PdNa2C2 (space group P-3m1, No. 164), (11-20) slab, d_slab = 8.9 Å; HSE06@PBE; ionization potential (IP): 4.63 eV
GaIn4P4As (space group Cm, No. 8), (010) slab, d_slab = 4.1 Å; PBE+D3(BJ); ionization potential (IP): 5.22 eV
Sc4AlN5 (space group I4/m, No. 87), (100) slab, d_slab = 13.9 Å; vdW-DF-C09; ionization potential (IP): 3.50 eV
In6TeSe3S2, nanosheet; LDA (remark: doubtful); ionization potential (IP): 6.31 eV
chalcopyrite GaCuSe2 (space group I-42d, No. 122), (110) slab, d_slab = 3.9 Å; PBE; ionization potential (IP): 5.55 eV
Ta2O5 (space group C2/m, No. 12), (001) slab, d_slab = 3.4 Å; LDA; ionization potential (IP): 5.53 eV
Cd5S3SeTe (space group R3m, No. 160), (11-20) slab, d_slab = 8.5 Å; PBE; ionization potential (IP): 5.62 eV
SnAg2BaSe4 (space group I222, No. 23), (001) slab, d_slab = 4.3 Å; PBEsol; ionization potential (IP): 5.62 eV